Calculated properties

RPBE + dilute-defect thermodynamics with r2SCAN vibrations gives a Si antisite on the Co site (SiCo) in cobalt disilicide [No. 225] (remark: not checked against measurements; the vibrations may not be converged with the k-points) a log10 c_eq (per lattice site) at 400 °C, stoichiometric composition of -6.8, a lg c_d at thermal equilibrium, 400 °C, +0.2 at.% Co off stoichiometry, c_d per lattice site of -12.3 and a lg c_d at thermal equilibrium, 400 °C, +0.2 at.% Si off stoichiometry, c_d per lattice site of -2.7. r2SCAN + dilute-defect thermodynamics with r2SCAN vibrations gives W on Si's site paired with interstitial Si in pentatungsten trisilicide [No. 140] (lowest such form found) (remark: not checked against measurements) a log10 c_eq (per lattice site) at 400 °C, stoichiometric composition of -36.7, a lg c_d at thermal equilibrium, 400 °C, +0.2 at.% Si off stoichiometry, c_d per lattice site of -39.0 and a lg c_d at thermal equilibrium, 400 °C, +0.2 at.% W off stoichiometry, c_d per lattice site of -35.8. r2SCAN + dilute-defect thermodynamics with r2SCAN vibrations gives Al on Ni's site in Ni5Al3 [Cmmm] (site of multiplicity 2 and symmetry mmm, with the a axis shorter than b) (remark: not checked against measurements) a log10 c_eq (per lattice site) at 400 °C, stoichiometric composition of -3.9, a lg c_d at thermal equilibrium, 400 °C, +0.2 at.% Al off stoichiometry, c_d per lattice site of -2.7 and a lg c_d at thermal equilibrium, 400 °C, +0.2 at.% Ni off stoichiometry, c_d per lattice site of -5.2. RPBE + dilute-defect thermodynamics with r2SCAN vibrations predicts that a native Al interstitial (Al_{i}) in Al2Y [No. 227] (in an open site, not as a dumbbell, lowest such form found) (remark: not checked against measurements) has a log10 c_eq (per lattice site) at 400 °C, stoichiometric composition of -24.5, a lg c_d at thermal equilibrium, 400 °C, +0.2 at.% Al off stoichiometry, c_d per lattice site of -21.8 and a lg c_d at thermal equilibrium, 400 °C, +0.2 at.% Y off stoichiometry, c_d per lattice site of -27.3. RPBE + dilute-defect thermodynamics with r2SCAN vibrations gives a native Si interstitial (Si_{i}) in vanadium disilicide [No. 180] (in an open site, not as a dumbbell, lowest such form found) (remark: not checked against measurements) a log10 c_eq (per lattice site) at 400 °C, stoichiometric composition of -30.4, a lg c_d at thermal equilibrium, 400 °C, +0.2 at.% Si off stoichiometry, c_d per lattice site of -25.0 and a lg c_d at thermal equilibrium, 400 °C, +0.2 at.% V off stoichiometry, c_d per lattice site of -34.0. PBEsol + dilute-defect thermodynamics with r2SCAN vibrations predicts that a Ca vacancy (VCa) in calcium monosilicide [No. 63] (remark: the same calculation in r2SCAN missed its lab check on diffusion in compounds) has a log10 c_eq (per lattice site) at 400 °C, stoichiometric composition of -11.3, a lg c_d at thermal equilibrium, 400 °C, +0.2 at.% Ca off stoichiometry, c_d per lattice site of -20.2 and a lg c_d at thermal equilibrium, 400 °C, +0.2 at.% Si off stoichiometry, c_d per lattice site of -6.2. r2SCAN + dilute-defect thermodynamics with r2SCAN vibrations gives an Al antisite on the Zr site (AlZr) in ZrAl [No. 63] (remark: not checked against measurements; uses lower magnetic states in which it wasn't relaxed) a log10 c_eq (per lattice site) at 400 °C, stoichiometric composition of -10.0, a lg c_d at thermal equilibrium, 400 °C, +0.2 at.% Al off stoichiometry, c_d per lattice site of -2.7 and a lg c_d at thermal equilibrium, 400 °C, +0.2 at.% Zr off stoichiometry, c_d per lattice site of -17.3. RPBE + dilute-defect thermodynamics with r2SCAN vibrations gives a single vacancy (VRh) in rhodium [No. 225] (remark: the same calculation in r2SCAN missed its lab check on diffusion in compounds, but not in pure metals) a log₁₀ of the thermal-equilibrium defect concentration at 400 °C, in defects per lattice site of -11.6. r2SCAN + dilute-defect thermodynamics with r2SCAN vibrations gives a Rh antisite on the Si site (RhSi) in Rh2Si [No. 62] (remark: not checked against measurements) a log10 c_eq (per lattice site) at 400 °C, stoichiometric composition of -10.7, a lg c_d at thermal equilibrium, 400 °C, +0.2 at.% Rh off stoichiometry, c_d per lattice site of -2.7 and a lg c_d at thermal equilibrium, 400 °C, +0.2 at.% Si off stoichiometry, c_d per lattice site of -26.2. PBEsol + dilute-defect thermodynamics with r2SCAN vibrations gives a Si antisite on the Zr site (SiZr) in zirconium monosilicide [No. 63] (remark: not checked against measurements) a log10 c_eq (per lattice site) at 400 °C, stoichiometric composition of -20.2, a lg c_d at thermal equilibrium, 400 °C, +0.2 at.% Si off stoichiometry, c_d per lattice site of -2.7 and a lg c_d at thermal equilibrium, 400 °C, +0.2 at.% Zr off stoichiometry, c_d per lattice site of -50.9. PBEsol + dilute-defect thermodynamics with r2SCAN vibrations gives a Si vacancy (VSi) in osmium monosilicide [No. 221] (remark: the same calculation in r2SCAN missed its lab check on diffusion in compounds; uses lower magnetic states in which it wasn't relaxed) a log10 c_eq (per lattice site) at 400 °C, stoichiometric composition of -8.8, a lg c_d at thermal equilibrium, 400 °C, +0.2 at.% Os off stoichiometry, c_d per lattice site of -2.4 and a lg c_d at thermal equilibrium, 400 °C, +0.2 at.% Si off stoichiometry, c_d per lattice site of -15.1. RPBE + dilute-defect thermodynamics with r2SCAN vibrations predicts that interstitial Rh in RhAl [Pm-3m] (Rh-Rh dumbbell on Rh's site, oriented about ⟨101⟩) (remark: not checked against measurements) has a log10 c_eq (per lattice site) at 400 °C, stoichiometric composition of -44.0, a lg c_d at thermal equilibrium, 400 °C, +0.2 at.% Al off stoichiometry, c_d per lattice site of -48.7 and a lg c_d at thermal equilibrium, 400 °C, +0.2 at.% Rh off stoichiometry, c_d per lattice site of -39.3. RPBE + dilute-defect thermodynamics with r2SCAN vibrations predicts that an Al antisite on the Ni site (AlNi) in Al3Ni [No. 62] (remark: not checked against measurements) has a log10 c_eq (per lattice site) at 400 °C, stoichiometric composition of -10.3, a lg c_d at thermal equilibrium, 400 °C, +0.2 at.% Al off stoichiometry, c_d per lattice site of -4.9 and a lg c_d at thermal equilibrium, 400 °C, +0.2 at.% Ni off stoichiometry, c_d per lattice site of -14.3. PBEsol + dilute-defect thermodynamics with r2SCAN vibrations gives an Al vacancy (VAl) in copper dialuminide [No. 140] (remark: the same calculation in r2SCAN missed its lab check on diffusion in compounds) a log10 c_eq (per lattice site) at 400 °C, stoichiometric composition of -9.5, a lg c_d at thermal equilibrium, 400 °C, +0.2 at.% Al off stoichiometry, c_d per lattice site of -10.2 and a lg c_d at thermal equilibrium, 400 °C, +0.2 at.% Cu off stoichiometry, c_d per lattice site of -8.8. RPBE + dilute-defect thermodynamics with r2SCAN vibrations gives Si on Ru's site in RuSi [Pm-3m] (remark: not checked against measurements) a log10 c_eq (per lattice site) at 400 °C, stoichiometric composition of -17.7, a lg c_d at thermal equilibrium, 400 °C, +0.2 at.% Ru off stoichiometry, c_d per lattice site of -21.5 and a lg c_d at thermal equilibrium, 400 °C, +0.2 at.% Si off stoichiometry, c_d per lattice site of -13.9. RPBE + dilute-defect thermodynamics with r2SCAN vibrations gives a native Ti interstitial (Ti_{i}) in titanium disilicide [No. 63] (in an open site, not as a dumbbell, lowest such form found) (remark: not checked against measurements) a log10 c_eq (per lattice site) at 400 °C, stoichiometric composition of -35.5, a lg c_d at thermal equilibrium, 400 °C, +0.2 at.% Si off stoichiometry, c_d per lattice site of -39.1 and a lg c_d at thermal equilibrium, 400 °C, +0.2 at.% Ti off stoichiometry, c_d per lattice site of -28.4. PBEsol + dilute-defect thermodynamics with r2SCAN vibrations gives Ta vacancy in Ta2Si [I4/mcm] (remark: the same calculation in r2SCAN missed its lab check on diffusion in compounds) a log10 c_eq (per lattice site) at 400 °C, stoichiometric composition of -20.5, a lg c_d at thermal equilibrium, 400 °C, +0.2 at.% Si off stoichiometry, c_d per lattice site of -15.6 and a lg c_d at thermal equilibrium, 400 °C, +0.2 at.% Ta off stoichiometry, c_d per lattice site of -27.1. RPBE + dilute-defect thermodynamics with r2SCAN vibrations predicts that a Si antisite on the Zr site (SiZr) in zirconium disilicide [No. 63] (remark: not checked against measurements) has a log10 c_eq (per lattice site) at 400 °C, stoichiometric composition of -11.1, a lg c_d at thermal equilibrium, 400 °C, +0.2 at.% Si off stoichiometry, c_d per lattice site of -3.5 and a lg c_d at thermal equilibrium, 400 °C, +0.2 at.% Zr off stoichiometry, c_d per lattice site of -26.5. PBEsol + dilute-defect thermodynamics with r2SCAN vibrations predicts that a Ni antisite on the Al site (NiAl) in nickel monoaluminide [No. 221] (remark: not checked against measurements) has a log10 c_eq (per lattice site) at 400 °C, stoichiometric composition of -5.6, a lg c_d at thermal equilibrium, 400 °C, +0.2 at.% Al off stoichiometry, c_d per lattice site of -11.5 and a lg c_d at thermal equilibrium, 400 °C, +0.2 at.% Ni off stoichiometry, c_d per lattice site of -2.7. PBEsol + dilute-defect thermodynamics with r2SCAN vibrations predicts that a Pd vacancy (VPd) in palladium monosilicide [No. 62] (remark: the same calculation in r2SCAN missed its lab check on diffusion in compounds) has a log10 c_eq (per lattice site) at 400 °C, stoichiometric composition of -7.5, a lg c_d at thermal equilibrium, 400 °C, +0.2 at.% Pd off stoichiometry, c_d per lattice site of -11.9 and a lg c_d at thermal equilibrium, 400 °C, +0.2 at.% Si off stoichiometry, c_d per lattice site of -3.4. RPBE + dilute-defect thermodynamics with r2SCAN vibrations predicts that a Ti vacancy (VTi) in titanium trialuminide [No. 139] (D022 structure) (remark: the same calculation in r2SCAN missed its lab check on diffusion in compounds) has a log10 c_eq (per lattice site) at 400 °C, stoichiometric composition of -9.6, a lg c_d at thermal equilibrium, 400 °C, +0.2 at.% Al off stoichiometry, c_d per lattice site of -4.9 and a lg c_d at thermal equilibrium, 400 °C, +0.2 at.% Ti off stoichiometry, c_d per lattice site of -14.2. RPBE + dilute-defect thermodynamics with r2SCAN vibrations predicts that interstitial Al in Al4Ca [I4/mmm] (in an open site, not as a dumbbell, lowest such form found) (remark: not checked against measurements) has a log10 c_eq (per lattice site) at 400 °C, stoichiometric composition of -11.8, a lg c_d at thermal equilibrium, 400 °C, +0.2 at.% Al off stoichiometry, c_d per lattice site of -11.2 and a lg c_d at thermal equilibrium, 400 °C, +0.2 at.% Ca off stoichiometry, c_d per lattice site of -14.4. RPBE + dilute-defect thermodynamics with r2SCAN vibrations predicts that a native Si interstitial (Si_{i}) in cobalt monosilicide [No. 198] (in an open site, not as a dumbbell, lowest such form found) (remark: not checked against measurements; the vibrations' electronic state is unsure) has a log10 c_eq (per lattice site) at 400 °C, stoichiometric composition of -43.1, a lg c_d at thermal equilibrium, 400 °C, +0.2 at.% Co off stoichiometry, c_d per lattice site of -45.9 and a lg c_d at thermal equilibrium, 400 °C, +0.2 at.% Si off stoichiometry, c_d per lattice site of -37.6. PBEsol + dilute-defect thermodynamics with r2SCAN vibrations predicts that a Mo vacancy (VMo) in pentamolybdenum trisilicide [No. 140] (site of multiplicity 16 and symmetry m..) (remark: the same calculation in r2SCAN missed its lab check on diffusion in compounds) has a log10 c_eq (per lattice site) at 400 °C, stoichiometric composition of -14.5, a lg c_d at thermal equilibrium, 400 °C, +0.2 at.% Mo off stoichiometry, c_d per lattice site of -16.8 and a lg c_d at thermal equilibrium, 400 °C, +0.2 at.% Si off stoichiometry, c_d per lattice site of -12.1. r2SCAN + dilute-defect thermodynamics with r2SCAN vibrations predicts that Sc vacancy in ScAl [Pm-3m] (remark: this method missed its lab check on diffusion in compounds) has a log10 c_eq (per lattice site) at 400 °C, stoichiometric composition of -6.1, a lg c_d at thermal equilibrium, 400 °C, +0.2 at.% Al off stoichiometry, c_d per lattice site of -4.2 and a lg c_d at thermal equilibrium, 400 °C, +0.2 at.% Sc off stoichiometry, c_d per lattice site of -7.8. PBEsol + dilute-defect thermodynamics with r2SCAN vibrations gives Hf on Al's site in HfAl [Cmcm] (remark: not checked against measurements) a log10 c_eq (per lattice site) at 400 °C, stoichiometric composition of -8.3, a lg c_d at thermal equilibrium, 400 °C, +0.2 at.% Al off stoichiometry, c_d per lattice site of -14.0 and a lg c_d at thermal equilibrium, 400 °C, +0.2 at.% Hf off stoichiometry, c_d per lattice site of -2.7. RPBE + dilute-defect thermodynamics with r2SCAN vibrations gives a native Al interstitial (Al_{i}) in OsAl [No. 221] (Al-Al dumbbell on Al's site, oriented about ⟨110⟩) (remark: not checked against measurements; uses lower magnetic states in which it wasn't relaxed) a log10 c_eq (per lattice site) at 400 °C, stoichiometric composition of -37.7, a lg c_d at thermal equilibrium, 400 °C, +0.2 at.% Al off stoichiometry, c_d per lattice site of -35.7 and a lg c_d at thermal equilibrium, 400 °C, +0.2 at.% Os off stoichiometry, c_d per lattice site of -39.7. r2SCAN + dilute-defect thermodynamics with r2SCAN vibrations gives Mo on Al's site paired with interstitial Al in Al8Mo3 [No. 12] (lowest such form found, cell with β = 101°) (remark: not checked against measurements; uses lower magnetic states in which it wasn't relaxed) a log10 c_eq (per lattice site) at 400 °C, stoichiometric composition of -39.4, a lg c_d at thermal equilibrium, 400 °C, +0.2 at.% Al off stoichiometry, c_d per lattice site of -47.9 and a lg c_d at thermal equilibrium, 400 °C, +0.2 at.% Mo off stoichiometry, c_d per lattice site of -31.5. r2SCAN + dilute-defect thermodynamics with r2SCAN vibrations predicts that interstitial Al in Al2Sc [Fd-3m] (Al-Sc dumbbell on Sc's site, oriented about ⟨1-11⟩) (remark: not checked against measurements) has a log10 c_eq (per lattice site) at 400 °C, stoichiometric composition of -26.8, a lg c_d at thermal equilibrium, 400 °C, +0.2 at.% Al off stoichiometry, c_d per lattice site of -24.0 and a lg c_d at thermal equilibrium, 400 °C, +0.2 at.% Sc off stoichiometry, c_d per lattice site of -29.5. r2SCAN + dilute-defect thermodynamics with r2SCAN vibrations gives a Si vacancy (VSi) in rhodium silicide [No. 198] (remark: this method missed its lab check on diffusion in compounds) a log10 c_eq (per lattice site) at 400 °C, stoichiometric composition of -7.9, a lg c_d at thermal equilibrium, 400 °C, +0.2 at.% Rh off stoichiometry, c_d per lattice site of -2.5 and a lg c_d at thermal equilibrium, 400 °C, +0.2 at.% Si off stoichiometry, c_d per lattice site of -13.3. PBEsol + dilute-defect thermodynamics with r2SCAN vibrations gives Al on Ru's site in Ru2Al3 [I4/mmm] (remark: not checked against measurements; uses lower magnetic states in which it wasn't relaxed) a log10 c_eq (per lattice site) at 400 °C, stoichiometric composition of -14.1, a lg c_d at thermal equilibrium, 400 °C, +0.2 at.% Al off stoichiometry, c_d per lattice site of -2.7 and a lg c_d at thermal equilibrium, 400 °C, +0.2 at.% Ru off stoichiometry, c_d per lattice site of -25.4. PBEsol + dilute-defect thermodynamics with r2SCAN vibrations predicts that interstitial Ca in Al2Ca [Fd-3m] (in an open site, not as a dumbbell, lowest such form found) (remark: not checked against measurements) has a log10 c_eq (per lattice site) at 400 °C, stoichiometric composition of -29.5, a lg c_d at thermal equilibrium, 400 °C, +0.2 at.% Al off stoichiometry, c_d per lattice site of -33.8 and a lg c_d at thermal equilibrium, 400 °C, +0.2 at.% Ca off stoichiometry, c_d per lattice site of -24.8.